DFT results

Within r2SCAN, an In atom (bonded to 5 O; 3.35 Å from the defect) at interstitial H (charge -1; as a hydroxyl; nearest metals Ga at 2.7 Å, In at 2.8 Å, In at 2.8 Å, Zn at 2.9 Å and In at 2.9 Å) in am-InGaZnO$_4$ (remark: not checked against measurements; a learned potential made the glass; it may ionize in a larger cell; metals trap two of the electrons, and in HSE06 such forms are almost never as stable as charge +1; without the cell's charged background, about 0.2 eV higher per unit of positive charge; with the core hole its sign may differ) is found to have an initial-state In 1s binding-energy shift (relative to its element's mean in the defect-free film) of -0.03 eV and an initial-state In 1s binding-energy shift (relative to the same atom without the defect) of -0.36 eV. Tetrakis(dimethylamido)hafnium adsorbed on a full inhibitor layer of HCOOH (bound by HCOOH + OH* → CHO2* + H2O; 4.1 per nm²) on amorphous SiO$_2$ surface bearing 4.1 OH groups per nm² (supercell area of 1.45 nm²) was studied in ωB97M-V//r2SCAN+rVV10 (remark: not checked against measurements; one patch of a glass that a learned potential made; the slab has a lower form), where its molecular adsorption energy (negative if bound) equals -1.00 eV. Cu on Hf's site in monoclinic HfO2 (P21/c) (charge +1, spin 1, about C1 symmetry, nucleus: O with 1 Cu at 1.80 Å and 2 Hf at 2.08 to 2.20 Å, 2.62 Å from the atom with the most spin) was studied in PBEsol on HSE06 geometries (remark: a lower, rearranged state exists; the ground state is unsure), where its isotropic ¹⁷O hyperfine coupling a equals -1.06 MHz, its axial ¹⁷O hyperfine coupling b (A∥ = a + 2b) equals -6.16 MHz, its quadrupole coupling eQVzz/h of ¹⁷O equals -6.71 MHz and its net spin on the atom (in its Voronoi cell) equals 0.080 electrons. The reaction SiCl2(g) → SiCl2* (addition to dangling bonds; the Si atom bridges the two sites) at two neighbouring rebonded atoms at a step's foot (bare Si and bare Si) on otherwise H-passivated Si(001)-2×1 surface with rebonded SB steps (surface supercell of 4.73 nm²) was studied in r2SCAN+rVV10 (remark: one of the step's bonds has already formed), where its zero-point correction to the adsorption energy before reaction equals 0.04 eV. the reaction Ru(EtCp)(dmpd)* → Ru(cyclo[C(CHCH3)CHCHCHCH])(dmpd)* + H* on Ru(0001) precovered with 0.6 (EtCp) per nm² (1.59 nm² cell, dmpd: 2,4-dimethylpentadienyl) was studied in harmonic transition-state theory on optB88-vdW//rev-vdW-DF2 (remark: the same calculation in rev-vdW-DF2 missed its lab check on clean surfaces' barriers; may be too fast, as any rise to the separated fragments isn't counted), where its log10 of the forward rate constant in s⁻¹ (200 °C) equals 8.8, its log10 of the forward rate constant in s⁻¹ (300 °C) equals 9.5 and its log10 of the forward rate constant in s⁻¹ (400 °C) equals 10.1. A Si atom (bonded to 2 O and 2 C; one of 4 alike) of gaseous octamethylcyclotetrasiloxane (OMCTS) (free gas-phase molecule) was studied in HSE06 ΔSCF on r2SCAN+rVV10 geometries, where its core-level Si 2p3/2 binding energy (from the vacuum level, calibrated to one measured line) equals 106.90 eV and its core-level Si 2p3/2 binding-energy shift (relative to Si bonded to 4 H in gaseous SiH4) equals -0.20 eV. Within transition-state theory on ωB97M-V//r2SCAN+rVV10, the reaction tBuCOOH → O2CtBu* + H* (by O-H scission; tBuCOOH = pivalic acid) on amorphous Al$_2$O$_3$ surface bearing 7.2 OH groups per nm² (supercell area 1.11 nm², p$_{gas}$ = 10 Pa) (remark: r2SCAN+rVV10 missed its lab check on sticking probabilities; includes a surface proton's move; one patch of a glass that a learned potential made; the product can fall back, so it assumes a further step that takes 1 s; the slab has a lower form; with estimated vibrations) is found to have a log10 of the net rate per site in s⁻¹, ignoring competing reactions (150 °C) of 1.5, a log10 of the net rate per site in s⁻¹, ignoring competing reactions (250 °C) of 1.1, a log10 of the net rate per site in s⁻¹, ignoring competing reactions (350 °C) of -1.0 and a log10 of the net rate per site in s⁻¹, ignoring competing reactions (450 °C) of -2.8. An O atom (neighbours Zn at 1.87 Å (which has 3 O), Ga at 1.87 Å (5 O), In at 2.08 Å (5 O); 2.66 Å from the defect) at an O vacancy holding one H (charge +1; as H on metal; the missing O was bonded to 3 In and 1 Zn; nearest metals Zn at 2.0 Å, In at 2.2 Å, In at 2.5 Å, In at 2.5 Å and In at 3.6 Å) in amorphous 3:1:2 indium-gallium-zinc oxide was studied in HSE06 on r2SCAN geometries (remark: such values missed their lab check; a learned potential made the glass), where its quadrupole coupling C_Q of ¹⁷O equals 5.86 MHz and its field-gradient asymmetry η equals 0.61. Within PBE0-D3(BJ)/SMD//B3LYP-D4, the aqueous cleavage of the Si-Si bond of SiH2(OH)-Si(SiH3)2GeH3 (a cluster model of SiGe) by F⁻ (3 further explicit waters, etchant at 1 mol/L, associative path) (remark: this method missed its lab check; the change with temperature is unreliable) is found to have a log10 of the Eyring rate per bond in s⁻¹ (80 °C, 1 mol/L of etchant) of 5.1. Aluminum replacing silicon in beta-Si$_3$N$_4$ (P6$_3$/m, no. 176) (charge 0, spin 1/2, about Cs symmetry, nucleus: Al with 4 N at 1.81 to 1.91 Å, part of the defect, 1.91 Å from the atom with the most spin) was studied in r2SCAN on HSE06 geometries, where its quadrupole coupling eQVzz/h of ²⁷Al equals 7.05 MHz and its net spin on the atom (in its Voronoi cell) equals -0.003 electrons. the gas-phase dissociation SbOF2⁻ → SbF2⁻ + O was studied in ωB97M-V//ωB97X-D3(BJ) (remark: not checked against measurements), where its dissociation energy at 0 K equals 5.56 eV. Within transition-state theory on optB88-vdW//r2SCAN+rVV10, the reaction HfCpCl3 → Hf(C5H5)Cl2* + Cl* (HfCpCl3 = trichloro(cyclopentadienyl)hafnium) at a full inhibitor layer of acetylacetone (enol) (bound by Hacac → C5H7O2* + ½ H2; 2.7 per nm²) on clean (110) facet of W (supercell area 1.48 nm², p$_{gas}$ = 10 Pa) (remark: not checked against measurements; from a constrained structure, not a true saddle; the product can fall back, so it assumes a further step that takes 1 s; with estimated vibrations) is found to have a log10 of the net rate per site in s⁻¹, ignoring competing reactions (150 °C) of -28.4, a log10 of the net rate per site in s⁻¹, ignoring competing reactions (250 °C) of -25.8 and a log10 of the net rate per site in s⁻¹, ignoring competing reactions (350 °C) of -24.0. Os$_2$Al$_3$ (I4/mmm, no. 139) (Al-rich by 0.2 at.%) was studied in PBEsol + transition-state theory with r2SCAN vibrations (remark: the same calculation in r2SCAN missed its lab check on diffusion in compounds; a lower path may exist; uses lower magnetic states in which it wasn't relaxed), where its Arrhenius activation energy at 300 °C of the net-transport (not tracer) diffusivity of Os (along c) equals 3.55 eV, its log10 of the net-transport (not tracer) diffusivity of Os in cm²/s at 100 °C (along c) equals -52.4, its log10 of the net-transport (not tracer) diffusivity of Os in cm²/s at 300 °C (along c) equals -35.7 and its log10 of the net-transport (not tracer) diffusivity of Os in cm²/s at 400 °C (along c) equals -31.0. Within PBEsol + Boltzmann transport, bcc Mo(100) under a thin melt-quenched Al2O3 layer (layer of 50 atoms per nm², mean of 2 samples, 159 Å² surface cell) (remark: the same calculation in r2SCAN missed its lab check; a learned potential made the layer; the bare face reconstructs in this cell) is found to have a diffuseness 1 - p of electron scattering (share of drift momentum lost, 0 if specular) of 0.834 and an added resistivity times thickness per surface of a thick film of 10.22 μΩ cm nm. a free-standing (010) slab of polar orthorhombic (Pca21) Hf$_{0.5}$Zr$_{0.5}$O$_2$ with 5 cation layers (clean slab, c as the polar axis, Hf layers alternating with Zr layers) was studied in r2SCAN+rVV10 (remark: not checked against measurements), where its mean bond length of O bound to 2 cations (at the face with the higher vacuum level) equals 2.03 Å, its mean Bader charge of O bound to 2 cations (at the face with the higher vacuum level) equals -1.26 e, its mean bond length of O bound to 3 cations (at the face with the higher vacuum level) equals 2.08 Å and its mean Bader charge of O bound to 3 cations (at the face with the higher vacuum level) equals -1.31 e. Within LAK on r2SCAN geometries, an In atom (bonded to 5 O; to 6 O without the defect; 2.22 Å from the defect) at an O vacancy (charge +2; the missing O was bonded to 2 In and 1 Zn; nearest metals In at 1.9 Å, Zn at 2.0 Å, In at 2.2 Å, In at 3.0 Å and In at 3.2 Å) in amorphous In-Zn oxide (In:Zn = 5:1) (remark: such values missed their lab check, which had only other elements; a learned potential made the glass; the structure isn't a minimum in HSE06) is found to have a quadrupole coupling C_Q of ¹¹⁵In of -304 MHz.